Simulation summary

Formula & Symmetry & Theory & Result \\
\hline
NaBeAs & P63/mmc & r2SCAN & average electronic part of the relative permittivity 7.076; direction-averaged n(0) 2.660 \\
Ta₂As & #189 & PBEsol & cell volume per atom 16.4 Å³ per atom \\
Pd8Te & I4/mmm & r2SCAN & cell volume per atom 15.6 Å³ per atom \\
Nb2Ge & P-62m & HSE06 & lowest ω_opt(Γ) (< 0 if imaginary) -171.5 cm⁻¹ \\